the Sb(0001)–SiC(10−10) (4H type) interface was studied in r2SCAN+rVV10 (remark: this method failed its lab check), where its W_sep equals 1.46 J/m2 and its Young contact angle θ_Y equals 0 deg.